Computed values

formula & symmetry & case & theory & remark & result \\
\hline
γ2-Mn$_{5}$Al$_{8}$ & R3m, no. 160 & zinc substitutional on manganese (ZnMn) (next to 6 Al and 6 Mn), site fraction 1/10 & PBEsol & doubtful & ΔE$_{sub}$ 0.95 eV \\
monoclinic ZrTiV$_{2}$Mo$_{4}$N$_{8}$ & C2/m, no. 12 & - & r2SCAN & - & V/N 9.9 A^3/atom \\
trigonal IrAl$_{2}$ & P31m, no. 157 & - & r2SCAN & - & D(E) averaged from about 0.4 eV below to about 0.4 eV above E$_{F}$ 0.233 states/eV per atom \\
Sc₄IrBi₂ & C2/c & Cu atom occupying an Ir lattice site (Cu_Ir), substitution level 1/4 & r2SCAN & - & D(E) averaged from about 0.4 eV below to about 0.4 eV above E$_{F}$ 0.579 states/eV per atom \\
isoferroplatinum (FePt$_{3}$) & - & scandium substitutional on platinum (ScPt), site fraction 1/24 & r2SCAN & not the ground state & D(E) averaged from about 0.4 eV below to about 0.4 eV above E$_{F}$ 0.725 states/eV per atom; spin polarization ratio near the Fermi energy -36.28 %; maximum local spin moment 3.583 μB \\
Y3InN2 & P63/mmc & Bi substituting for Y (3-fold site), 1 in 18 & PBEsol & - & ΔE$_{sub}$ 2.52 eV \\
orthorhombic Y$_{4}$Au$_{3}$Zn & Pmm2, no. 25 & neutral vacancy on the gold sublattice (VAu) (site 2 of 3), 32-site supercell & PBEsol & - & D(E) averaged from about 0.4 eV below to about 0.4 eV above E$_{F}$ 0.864 states/eV per atom \\
SnSb2Te4 & R-3m & Mn substituting for Sn, 1 in 4 & rVV10 & - & ΔE$_{sub}$ 0.80 eV \\
tetragonal MgMn$_{5}$O$_{8}$ & I$\bar{4}$m2, no. 119 & rhenium substitutional on manganese (ReMn) (site 1 of 2), site fraction 1/10 & SCAN & not the ground state; doubtful: it includes the strain energy of another functional's geometry & ΔE$_{sub}$ 5.47 eV \\
tetragonal Pt$_{4}$In & I4/m, no. 87 & (100)-oriented surface, 6.3 Å thick layer & PET-OMAD-S (machine-learned potential) & - & γ$_{surf}$ 1.64 J/m^2 \\
hexagonal Mn$_{2}$Ni$_{3}$Si & P6$_{3}$/mmc, no. 194 & tin substitutional on silicon (SnSi), site fraction 1/6 & HSE03 & - & D(E) averaged from about 0.4 eV below to about 0.4 eV above E$_{F}$ 0.352 states/eV per atom; spin polarization ratio near the Fermi energy -0.69 %; net spin magnetisation per cell 56.66 μB; maximum local spin moment 4.253 μB \\
tetragonal Ba$_{5}$Ga & P4/mmm, no. 123 & strontium substitutional on barium (SrBa) (site 2 of 3), site fraction 1/20 & PBEsol & - & a-axis lattice constant 4.118 Å; unit-cell parameter c 17.09 Å; mean distance between the dopant and its 5 nearest neighbours 3.435 Å; relative change in volume per atom -0.806 % \\